Calculations on the initial uptake of RuO4 after the inhibitor butylphosphonic acid (100 Pa; a layer with a one-molecule gap in each cell wherever it stays, which leaves SiOCH with none) on bare Cu(111) versus methylated amorphous SiO2 (a model of SiOCH), with 2.8 Si-CH3 and 1.4 OH per nm² (precursor at 10 Pa) with transition-state theory on rev-vdW-DF2//r2SCAN+rVV10 (no better than guessing on published processes) (remark: this method missed its lab check on sticking probabilities; first steps on ideal surfaces, not a film's selectivity; one patch of a glass that a learned potential made; the slab may have a lower form; this approach missed its lab check on selectivity; uptake on Cu(111) is rough; uptake on SiOCH may be too low) yield a log10 of the uptake rate on Cu(111) over that on SiOCH (150 °C) of 5.9 and a log10 of the uptake rate on Cu(111) over that on SiOCH (250 °C) of 4.6.